Simulation summary

4H-SiC in P63mc, F–vacancy complex (F(C)–V(C)), both on k sites of C, spin moment 1 μB in charge state 0 and 0 μB in charge state -1 by HISS (remark: the carrier changes its orbital on the way; one vibration describes it poorly; such barriers missed their lab check, and real ones can be far lower) => activation barrier for capture of a hole at charge -1, Marcus model 1.22 eV
Si, Bi–Te complex (Bi(Si)–Te(Si)), overall spin moment 1 μB when the defect charge is +2, 0 μB when it is +1 by DFT-r2SCAN (remark: one charge is never the lowest (negative U); it has rearranged away from the named sites; the pair isn't bound at some charges; one charge would lose its carrier to a band; from an extrapolated curve; such barriers missed their lab check, and real ones can be far lower) => activation barrier for capture of a hole at charge +1, Marcus model 0.15 eV
monoclinic HfO2, Sr–Li complex (Sr(Hf)–Li(i)), overall spin moment 0 μB when the defect charge is +1, 1 μB when it is 0 by DFT-r2SCAN (remark: one charge is never the lowest (negative U); the carrier changes its orbital on the way; one vibration describes it poorly; the host also self-traps holes; from an extrapolated curve; such barriers missed their lab check, and real ones can be far lower) => activation barrier for capture of a hole at charge 0, Marcus model 0.77 eV
bixbyite In2O3, Sn–vacancy complex (Sn(In)–V(In)), on In bonded to 6 O at 2.18 Å on average and In bonded to 6 O at 2.19 Å on average, magnetization 1 μB per cell at charge +1 and 0 μB per cell at charge 0 by DD-r²SCAN (remark: one charge is never the lowest (negative U); the host also self-traps holes; such barriers missed their lab check, and real ones can be far lower) => activation barrier for capture of a hole at charge 0, Marcus model 0.11 eV
GaAs, Se–vacancy complex (Se(As)–V(As)), overall spin moment 0 μB when the defect charge is +2, 1 μB when it is +1 by DD-r²SCAN (remark: one charge is never the lowest (negative U); the pair isn't bound at some charges; the carrier changes its orbital on the way; one vibration describes it poorly; such barriers missed their lab check, and real ones can be far lower) => Eb (Marcus), electron capture, q = +2 0.03 eV, ΔEb for hole capture, q = +1 (classical, from potential energy curves along the configuration coordinate) 0.00 eV, activation barrier for capture of a hole at charge +1, Marcus model 0.00 eV
rutile TiO2 in P42/mnm, Ir atom occupying a Ti lattice site, overall spin moment 3 μB when the defect charge is +2, 2 μB when it is +1 by DFT-HSE06 (remark: depends on the cell's size; such barriers missed their lab check, and real ones can be far lower) => Eb (Marcus), electron capture, q = +2 0.72 eV
GaN, Fe–vacancy complex (Fe(Ga)–V(Ga)), overall spin moment 5 μB when the defect charge is -1, 6 μB when it is -2 by DFT-HSE06 (remark: may be a broken-symmetry spin state; the spin is unsure; the carrier's state changes on the way, so the curve is extrapolated; such barriers missed their lab check, and real ones can be far lower) => Eb (Marcus), electron capture, q = -1 0.47 eV
m-ZrO2, Fe atom occupying a Zr lattice site, overall spin moment 5 μB when the defect charge is -1, 4 μB when it is -2 by DD-r²SCAN (remark: such barriers missed their lab check, and real ones can be far lower) => Eb (Marcus), electron capture, q = -1 0.30 eV
monoclinic Ga2O3, Fe–H complex (Fe(Ga)–H(i)), 6-coordinate Ga site, mean Ga–O bond length 2.00 Å, spin-only moments 4 μB (charge +2) and 5 μB (charge +1) by DFT-HSE06 (remark: the pair isn't bound at some charges; the host also self-traps holes; from an extrapolated curve; such barriers missed their lab check, and real ones can be far lower) => activation barrier for capture of a hole at charge +1, Marcus model 0.14 eV